With r²SCAN+rVV10//rev-vdW-DF2, we obtain for the reaction Ru(dmpd)* + O* → Ru* + CH3C(CH2)CHC(CH3)CH2O* on Ru(0001) (dmpd: 2,4-dimethylpentadienyl) (remark: this method puts whole depositions too far uphill) a ΔrE for separately adsorbed species of 0.89 eV.
With GGA-PBEsol, we obtain for rutile TiO2 with 1 S for O in 8 formula units (stress-free, space group Cm, the ideal rutile cell's axes a ≤ b, single domain at 0 K and fixed strain) (remark: the same calculation in r2SCAN+rVV10 missed its lab check; the cell is polar, so this may be a frozen ferroelectric's response; undoped rutile TiO2 comes out much too soft) a minimum principal static relative permittivity of 27.4, an intermediate principal static dielectric constant of 95.2 and a static dielectric constant εs (largest principal component) of 96.4.